formula & space group & system & functional & remark & result \\
\hline
rhombohedral InLiNCl & R3m & - & PET-OMat-S+D3(BJ) (machine-learned potential) & without LO-TO splitting & highest zone-center phonon frequency 472 cm-1 \\
rhombohedral Ge$_{7}$Si$_{3}$ & R3m & pressure: 2 GPa & Tersoff (force field) & - & volume 21.3 Å³/atom \\
hexagonal NiC$_{6}$ & P6/mmm & - & r2SCAN+rVV10 & - & density of states within about 0.2 eV of the Fermi level 0.057 states/eV per atom \\
orthorhombic Al$_{2}$Ga$_{2}$CdMgO$_{8}$ & Imm2 & -2% [100] uniaxial strain & HSE06@PBE & - & computed band gap 4.45 eV \\